Computed values

| Crystal | Symmetry | Method | Density of states at the Fermi level [per eV per atom] |
|---|---|---|---|
| barium strontium germanide BaSr$_2$Ge$_4$ | No. 71 | r²SCAN | 0.41 |
| SrMg$_2$In intermetallic | No. 129 | r²SCAN | 0.48 |
| NiPt$_3$Al$_2$ intermetallic | No. 65 | r²SCAN | 0.38 |
| calcium platinum aluminum silicide Ca$_2$Pt$_3$Al$_4$Si | No. 115 | r²SCAN | 0.42 |